Crystal; Symmetry; Case; Theory; Remark; Result
FeCoPdNi; P4mm; (110) surface, 5.4 Å film; DFT (PBEsol); -; "electronic density of states near the Fermi level (within about 0.2 eV) 1.168 states/eV per atom; spin polarization around the Fermi energy -73.30 %; maximum atom-resolved spin moment 3.075 μ_B"
Ti2NbGe6; -; (001) film, about 14 Å thick ({0001} on the underlying hexagonal axes), with Hf for the outermost Ti; optB88-vdW; -; electronic density of states near the Fermi level (within about 0.2 eV) 0.538 states/eV per atom
Hf3VS2Se6; Cm; sheet, 1 layer; rVV10; -; net magnetic moment μ 0.1 Bohr magnetons per atom
AlCo2Ru; -; thin film exposing the (110) face, ~8 Å thick; DFT (PBEsol); -; net magnetic moment μ 0.9 Bohr magnetons per atom
Cd4ZnS4Te; Imm2; -; DFT (PBEsol); -; electron band mass 0.09 m_e
hexagonal Ni5Ge3; P63/mcm; antimony at the germanium position, site fraction 1/12; DFT-LDA; -; electronic density of states near the Fermi level (within about 0.4 eV) 0.443 states/eV per atom
WZrPdSe6; -; neutral missing selenium atom (site 2 of 6) in a sheet, calculated in a cell of 27 atoms; DFT-LDA; doubtful; work function 5.3 eV
monoclinic ordered Hf0.5Ti0.5Ni (010); P21/m; film 4.0 angstroms in thickness; HISS; -; work function 4.2 eV
tetragonal RhTi2; I4/mmm; niobium at the titanium position, 2.78% Nb doping; r2SCAN meta-GGA; -; electronic density of states near the Fermi level (within about 0.4 eV) 0.549 states/eV per atom
orthorhombic IrMg6; Cmcm; indium at the magnesium position (next to 1 Ir and 8 Mg), site fraction 1/36; r2SCAN meta-GGA; -; electronic density of states near the Fermi level (within about 0.4 eV) 0.416 states/eV per atom
monoclinic Cs2AsTe3; P21/c; neutral missing cesium atom (7-fold site), calculated in a cell of 24 atoms; r2SCAN meta-GGA; -; "average outward breathing displacement of the defect's nearest neighbours 0.039 Å; maximum atomic displacement in the host lattice 0.445 Å"
Mg3Cd3S2Te4; P1; Se substituting for Te (site 3 of 4), 1 in 12; DD-r2SCANH; -; "computed largest E_g near the Fermi energy 2.465 eV; computed gap between the highest occupied and lowest unoccupied levels 2.465 eV"
monoclinic V2WNb3C6; Pm; neutral missing niobium atom (site 2 of 3), calculated in a cell of 24 atoms; DFT (PBEsol); -; electronic density of states near the Fermi level (within about 0.4 eV) 0.384 states/eV per atom
hexagonal ZnSnSe2; P63mc; -; r2SCAN+D3(BJ); -; reciprocal of the direction-averaged inverse hole effective mass 0.406 m_e
tetragonal Ir3TiLa2Si4; P-4m2; neutral missing silicon atom (site 3 of 3), calculated in a cell of 30 atoms; r2SCAN meta-GGA; -; electronic density of states near the Fermi level (within about 0.4 eV) 0.658 states/eV per atom
tetragonal Al5Ni2Zr (100); I4/mmm; film 4.0 angstroms in thickness; HSE06 hybrid DFT; -; electronic density of states near the Fermi level (within about 0.2 eV) 0.586 states/eV per atom
monoclinic palladium selenite (PdSeO3); C2/m; free-standing 2D crystal, 1-layer slab; r2SCAN+rVV10; -; conduction band minimum below the vacuum level 4.4 eV
thortveitite (scandium disilicate); C2/m; niobium at the silicon position, site fraction 1/8; PET-OMat-S (machine-learned potential); -; ΔE_sub 2.0 eV
ZnPbF6; R-3; (10-10) surface, 7.6 Å film; r2SCAN+rVV10; -; VBM depth below vacuum 8.8 eV
tetragonal Al2Ag2Sr (100); I4/mmm; film 6.5 angstroms in thickness; DFT-LDA; doubtful: it includes the strain energy of another functional's geometry; specific surface energy 1.0 J m-2
trigonal Ni9Pt2Co; P-3m1; -; MACE-MPA-0 (machine-learned potential); -; "transverse elastic wave velocity in the polycrystal 2.885 km s⁻¹; θ_D from the mean sound velocity 421.6 K"
hexagonal ScMg15; P-6m2; zinc at the magnesium position (site 3 of 5), site fraction 1/45; SCAN+rVV10; doubtful: it includes the strain energy of another functional's geometry; ΔE_sub -0.1 eV
rhombohedral CaLi4Sb2 (10-11); R-3m; film 7.9 angstroms in thickness; PBEsol+D3(BJ); doubtful: it includes the strain energy of another functional's geometry; specific surface energy 0.9 J m-2
monoclinic Mg3SeTe2 (010); Cc; film 6.7 angstroms in thickness; PET-MAD-S 1.6 (machine-learned potential); -; specific surface energy 0.5 J m-2